First-principles data

r²SCAN+rVV10 run on InMe3 adsorbed on bare W(110), coverage 0.88 per nm², reacted: split into InCH3 (on W) and 2 × CH3 (on W), 2 In-C bonds opened finished: shortest bond from adsorbate In to surface W = 2.79 Å, shortest bond from adsorbate C to surface W = 2.27 Å, shortest bond from adsorbate H to surface W = 2.21 Å